Simulation summary

Q: What does DFT (r2SCAN) give for As1 Ca4 Cs4 P1 Sb2 in No. 40?
A: The average electron effective mass is 0.49 m₀.

Q: What does DFT (r2SCAN) give for Ge1 La2 O7 Ti1 in No. 36 (+1.5% shear strain between [001] and [100])?
A: The average electron effective mass is 2.98 m₀.

Q: What does r2SCAN+D3(BJ) give for HfZr3Se12 in Cm?
A: The average electron effective mass is 0.42 m₀.

Task: estimate the r2SCAN+D3(BJ) result for C9H5F3MoO3 in P1 (at 4 GPa) (remark: doubtful).
Answer: average electron effective mass 7.17 m₀